Computed values

According to rev-vdW-DF2//r²SCAN+rVV10, the reaction Ru(tmm)(CO)3 → Ru(tmm)(CO)2* + CO* (Ru(tmm)(CO)3 = tricarbonyl(trimethylenemethane)ruthenium) at a full inhibitor layer of aniline (bound by aniline → C6H6N* + ½ H2; 1.9 per nm²), less one molecule per cell, on clean ruthenium (0001) surface (lateral cell area: 1.57 nm²) (remark: not checked against measurements) has an apparent activation energy relative to the separated reactants of -3.33 eV, an activation energy from the adsorbed state of 0.06 eV, a ΔETS, inhibited minus uninhibited surface, each at its best site of 0.00 eV and a ΔE_rxn (separated reactants → adsorbed products) of -3.57 eV.
According to HSE06-D3(BJ)//r²SCAN+rVV10, the reaction O-[C5H13O2Si]* + Ru(EtCp)(dmpd) → O-Ru(EtCp)* + [C5H13O2Si]dmpd (Ru(EtCp)(dmpd) = (2,4-dimethylpentadienyl)(ethylcyclopentadienyl)ruthenium) at a full inhibitor layer of trimethoxy(propyl)silane (bound by Si(nPr)(OMe)3 + H* → SiC5H13O2* + CH4O; 2.8 per nm²), less one molecule per cell, on a-SiO₂ slab with 4.1 surface OH per nm² (lateral cell area: 1.45 nm²) (remark: not checked against measurements; a higher saddle may lie on the way; from a constrained structure, not a true saddle; one patch of a glass that a learned potential made; the slab has a lower form) has an apparent activation energy relative to the separated reactants of 2.18 eV and an activation energy from the adsorbed state of 3.11 eV.
According to optB88-vdW//r²SCAN+rVV10, the reaction [C2H3O2]* + MoO2Br2 → Br* + [C2H3O2]MoO2Br at a full inhibitor layer of acetic acid (bound by AcOH + NH2* → C2H3O2* + NH3; 4.3 per nm²), less one molecule per cell, on a-Si₃N₄ with 4.3 NH₂/nm² and 4.3 NH/nm² (lateral cell area: 1.16 nm²) (remark: not checked against measurements; from a constrained structure, not a true saddle; its edge-sharing tetrahedra may be unusually reactive; one patch of a glass that a learned potential made; the slab has a lower form) has an apparent activation energy relative to the separated reactants of 0.70 eV and an activation energy from the adsorbed state of 2.01 eV.
According to HSE06-D3(BJ)//r²SCAN+rVV10, the reaction O-H* + Mo(MeCp)(CO)2(NO) → O-Mo(CO)2(NO)* + MeCpH (Mo(MeCp)(CO)2(NO) = dicarbonyl(methylcyclopentadienyl)(nitrosyl)molybdenum) at a full inhibitor layer of bis(dimethylamino)dimethylsilane (bound by SiMe2(NMe2)2 + H* → SiC4H12N* + C2H7N; 1.8 per nm²) on a-Al₂O₃ slab with 7.2 surface OH per nm² (lateral cell area: 1.11 nm²) (remark: not checked against measurements; an unconfirmed saddle; one patch of a glass that a learned potential made; the slab has a lower form) has an apparent activation energy relative to the separated reactants of 1.72 eV, an activation energy from the adsorbed state of 2.39 eV and a ΔETS, inhibited minus uninhibited surface, each at its best site of 1.52 eV.
At the optB88-vdW//r²SCAN+rVV10 level, the reaction Hf(MeCp)2Me(OMe) → C14H19HfO* + H* (by C-H scission; Hf(MeCp)2Me(OMe) = methoxo(methyl)bis(methylcyclopentadienyl)hafnium) at a full inhibitor layer of butylphosphonic acid (bound by BuPO3H2 → PC4H10O3* + ½ H2; 5.4 per nm²) on clean tungsten (110) surface (lateral cell area: 1.48 nm²) (remark: not checked against measurements; from a constrained structure, not a true saddle; the inhibitors move aside, over an unknown barrier) shows an apparent activation energy relative to the separated reactants of 7.75 eV, an activation energy from the adsorbed state of 8.57 eV and a ΔETS, inhibited minus uninhibited surface, each at its best site of 9.99 eV.